Simulation summary

Crystal; Case; Method; Sulfur 2p3/2 ionisation energy referred to the vacuum level and calibrated against one measured line [eV]; EB(S 2p3/2) − EB(S 2p3/2 of S bonded to 2 H in gas-phase H2S) [eV]; S 2p3/2 initial-state shift vs. S bound to 2 H in H2S(g) [eV]; S 2p3/2 BE shift due to final-state effects, referenced to S with 2 bonded H neighbors in H2S vapor [eV]
gaseous benzenethiol (PhSH); S atom (bonded to H and C), in the isolated-molecule limit; r2SCAN ΔSCF on r2SCAN+rVV10 geometries; 169.41; -0.79; 0.12; -0.91